When the (110) facet of stannic sulfide (I4̄2d) (8.7 Å thick film) is calculated with PBE0@PBE, the calculated minimum direct band gap is 3.356 eV. In the lab, bulk SnS2 (CdI2 type, P-3m1) shows a smallest direct gap of 2.88 eV (single crystal, forbidden direct transitions, optical absorption).
We ran DFT (PBE) on the (010) facet of AgAlSSe (Cc) (4.2 Å thick film) and found that its calculated minimum direct band gap is 2.970 eV.
We ran r2SCAN meta-GGA on a (100) slab of zirconium oxide (around 10 Å in thickness) and found that its calculated minimum direct band gap is 4.006 eV.
We ran PBE+D3(BJ) on a freestanding sheet of WSTe (R3m) (2 ML) and found that its calculated minimum direct band gap is 0.594 eV.
We ran HSE06 hybrid DFT on the (11-20) surface of Li5NCl2 (R-3m) (7.2 Å film) and found that its calculated minimum direct band gap is 2.548 eV.
When the (112̄0) facet of B₂NP (R3m) (7.3 Å thick film) is calculated with HSE06 hybrid DFT, the calculated minimum direct band gap is 1.814 eV.
When In₂AlP₃ (Imm2) is calculated with HSE06@PBE, the calculated minimum direct band gap is 2.136 eV.
When the (010) surface of YScN2 (C2/m) (6.6 Å film) is calculated with HSEsol, the calculated minimum direct band gap is 1.898 eV.